Simulation summary

When Ca2PdPtGe4 (Amm2) is calculated with r²SCAN, the bulk modulus is 70 GPa.

When cubic Co3ZrB (Pm-3m) is calculated with r²SCAN, the colour CIELAB (L*) is 78, the colour CIELAB (a*) is -3, the colour CIELAB (b*) is 0.00 and the colour CIELAB (C*) is 3.

When orthorhombic La5P4Se (Immm) is calculated with r2SCAN+rVV10, the formation energy is -1.96 eV per atom.

When cubic SnZnRhCo (F-43m) is calculated with r²SCAN, the interband ε2 (0.5 eV) is 18, the interband ε2 (0.75 eV) is 15, the interband ε2 (1 eV) is 18, the interband ε2 (1.25 eV) is 23, the interband ε2 (1.5 eV) is 29 and the interband ε2 (2 eV) is 17.

When rhombohedral Sn4Pd2Ir (R-3m) is calculated with r²SCAN, the resistivity times mean free path along worst axis is 25.4 ×10⁻¹⁶ Ω m².

We ran r²SCAN on VCr3Mn4 (Pmmm) and found that its electrons per atom (filled shells, V 3d) is 4.0, its band centre from the Fermi level (filled shells, V 3d) is -2.01 eV, its electrons per atom (filled shells, Cr 3d) is 5.1, its band centre from the Fermi level (filled shells, Cr 3d) is -2.79 eV, its electrons per atom (filled shells, Mn 3d) is 5.6 and its band centre from the Fermi level (filled shells, Mn 3d) is -3.41 eV.

We ran r2SCAN+rVV10 on triclinic C12H12F12 (P-1) and found that its mean Bader charge (C) is 0.62 e, its mean Bader charge (H) is 0.05 e and its mean Bader charge (F) is -0.67 e.

We ran r²SCAN on La4Zr3O12 (P-1) and found that its electrons per atom (filled shells, O 2p) is 4.8 and its band centre from the valence band top (filled shells, O 2p) is -1.59 eV.

We ran r²SCAN on tetragonal Ir3TaLa2Si4 (P-4m2) and found that its absorption of a small sphere in water (400 to 700 nm) is 16 μm²/μm³ and its absorption of a small sphere in water (700 to 1350 nm) is 6.2 μm²/μm³.

We ran HSE on cubic Mo4AlTe4Se4 (F-43m) and found that its calculated band gap is 0.87 eV.

We ran r²SCAN on tetragonal AlV2Nb (P4/mmm) and found that its reflectance (450 nm) is 54 %, its reflectance (550 nm) is 55 %, its reflectance (633 nm) is 57 % and its reflectance (650 nm) is 57 %.

We ran r²SCAN on orthorhombic Ru2Sc3Ge3 (Cmcm) and found that its calculated band gap is 0.00 eV.

We ran r²SCAN on cubic ZnPdLaCa (F-43m) and found that its unscreened plasma energy of free electrons is 4.59 eV, its lowest plasmon is 10.46 eV, its sunlight absorbed by an opaque piece is 42 %, its daylight through a 10 nm film is 31 % and its mean interband ε2 from 800 to 2500 nm is 26.

When orthorhombic Sn2Na2CsCl7 (Imm2) is calculated with r2SCAN+rVV10, the energy above hull is 40 meV/atom, the cohesive energy is 3.30 eV/atom, the density is 3.19 g/cm³ and the formation energy with spin-orbit coupling is -1.702 eV/atom.

When triclinic C32H28MnO10 (P-1) is calculated with r2SCAN+rVV10, the energy above hull is 194 meV/atom, the cohesive energy is 5.16 eV/atom and the density is 1.54 g/cm³.

We ran r²SCAN on orthorhombic IrMn3Ti4 (Pmmm) and found that its interband ε2 (3 eV) is 24 and its interband ε2 (5 eV) is 13.

When monoclinic Am2FrCl8 (C2/m) is calculated with HSE, the calculated gap of one spin is 5.72 eV.

We ran r2SCAN+U+rVV10 on tetragonal VCs3Br7 (P4/mbm) and found that its hole mass (in the ab plane) is 5.5 m_e and its hole mass (along c) is 2.9 m_e.

When trigonal NiPm6Si2S14 (P3) is calculated with r²SCAN, the site moments without 4f moments (Ni) is 1.43 μB.

We ran r²SCAN on orthorhombic Fe2LaPN (Cmcm) and found that its log moment slope with log volume is 0.91 and its hydrostatic bulk modulus is 130 GPa.

We ran r2SCAN+rVV10 on monoclinic Pa2RbSbS8 (Cm) and found that its formation energy is -1.33 eV per atom.

We ran r²SCAN on tetragonal Pd3Ni (I4/mmm) and found that its net magnetic moment is 0.48 μB per atom.

When PrPd3S4 (Pm-3n) is calculated with r²SCAN, the elastic constant (C11) is 158 GPa, the elastic constant (C12) is 87.5 GPa and the elastic constant (C44) is 34.7 GPa.

When orthorhombic Ga3Ru2Ni (Cmmm) is calculated with r²SCAN, the nearest neighbours (Ru–Ga) is 2.51 Å and the nearest neighbours (Ni–Ga) is 2.56 Å.